Computed values

r²SCAN run on Ca₄Nb₄Sn₃Ge in Amm2 finished: crystal density = 5.488 g/cm3, mean nearest-neighbor separation = 2.920 Å, lattice parameter a = 5.894 Å, b-axis length = 5.892 Å, c lattice constant = 16.74 Å, average distance d_avg from Ge to the 9 nearest atoms = 2.990 Å